DFT results

1. CaHg2 (P6/mmm), (11-20) surface, 7.3 Å film: r²SCAN+D3(BJ)-ATM+SOC surface energy γ 1.00 J m⁻²
2. YRhIn (P-62m), (10-10) surface, 6.4 Å film: DFT (PBEsol) surface energy γ 1.43 J m⁻²
3. La2MnNiO6 (P21/c), (010) surface, 8.1 Å film: r²SCAN+rVV10 surface energy γ 1.70 J m⁻²
4. (11-20) rhombohedral Ir surface (R-3m), 10.8 Å thick film: vdW-DF-C09 (remark: doubtful: it includes the strain energy of another functional's geometry) surface energy γ 3.85 J m⁻²
5. (0 0 1) tetragonal Ge2 La1 Pd4 surface (P42/mnm), 7.9 Å thick film: DFT (r2SCAN) surface energy γ 1.44 J m⁻²
6. (1 0 0) tetragonal As2 Ga1 Pd7 surface (I4/mmm), 3.9 Å thick film: WC (remark: doubtful: it includes the strain energy of another functional's geometry) surface energy γ 1.37 J m⁻²
7. (1 0 1) tetragonal Al4 Cu1 Mo1 surface (P4/mmm), 13.5 Å thick film: DFT (r2SCAN) (remark: doubtful: the cells may differ in a second way, such as a distortion that only some of them made, so their differences needn't come from the stated change) surface energy γ 0.98 J m⁻²
8. (1 0 0) monoclinic Br4 K2 Sn1 surface (C2/m), 12.4 Å thick film: DFT (r2SCAN) surface energy γ 0.11 J m⁻²
9. Y3Ru2Zn (P4/mmm), (110) surface, 4.8 Å film: r²SCAN+SOC (remark: doubtful: it includes the strain energy of another functional's geometry) surface energy γ 1.33 J m⁻²
10. (1 1 0) monoclinic As2 B1 K3 surface (C2/c), 19.0 Å thick film: DFT-LDA (remark: doubtful: it includes the strain energy of another functional's geometry) surface energy γ 0.29 J m⁻²
11. (0 1 0) triclinic Br2 Ca3 O4 Si1 surface (P-1), 14.6 Å thick film: GAM (remark: doubtful: it includes the strain energy of another functional's geometry) surface energy γ 0.42 J m⁻²
12. (1 0 0) orthorhombic K1 Rb1 S1 surface (Pnma), 12.2 Å thick film: N12-SX (remark: doubtful: it includes the strain energy of another functional's geometry) surface energy γ 0.25 J m⁻²
13. (11-20) trigonal O6 Sn1 Ti2 surface (P-31m), 10.0 Å thick film: DFT (r2SCAN) surface energy γ 1.23 J m⁻²
14. Nb2GaC (R-3m), (11-20) surface, 6.2 Å film: DFT (PBEsol) surface energy γ 2.63 J m⁻²
15. HfTaGaC (P-3m1), (10-10) surface, 13.7 Å film: hybrid DFT (HSE06) (remark: doubtful: it includes the strain energy of another functional's geometry) surface energy γ 2.85 J m⁻²
16. (1 1 0) tetragonal Ag1 B1 Se2 surface (I-42d), 8.0 Å thick film: hybrid DFT (HSE06) surface energy γ 0.13 J m⁻²
17. Mg3Ru (I4/mmm), (100) surface, 6.1 Å film: HISS (remark: doubtful: it includes the strain energy of another functional's geometry) surface energy γ 1.04 J m⁻²
18. Pd6ZnIn5 (C2/m), (010) surface, 13.7 Å film: MACE-MPA-0 (machine-learned potential) surface energy γ 0.64 J m⁻²
19. (1 0 0) tetragonal Ir2 La1 Mg4 surface (P42/mnm), 12.6 Å thick film: PET-MAD-S 1.6 (machine-learned potential) surface energy γ 1.40 J m⁻²
20. (1 1 0) triclinic P1 S4 Sr1 surface (P-1), 10.8 Å thick film: DFT (r2SCAN) surface energy γ 0.06 J m⁻²
21. (0 0 1) orthorhombic In1 Pd2 surface (Pnma), 16.5 Å thick film: r²SCAN+rVV10 (remark: doubtful: it includes the strain energy of another functional's geometry) surface energy γ 1.62 J m⁻²
22. (1 0 0) tetragonal Cl6 Cs2 Hg1 Pd1 surface (I4/mmm), 7.4 Å thick film: hybrid DFT (HSE06) surface energy γ 0.11 J m⁻²
23. (0 0 1) tetragonal Pt2 Rh1 surface (I41/amd), 11.6 Å thick film: PET-MAD-S 1.6 (machine-learned potential) surface energy γ 2.38 J m⁻²
24. (1 1 1) cubic Cr1 V1 surface (Fd-3m), 13.3 Å thick film: hybrid DFT (HSE06) (remark: doubtful: it includes the strain energy of another functional's geometry) surface energy γ 3.36 J m⁻²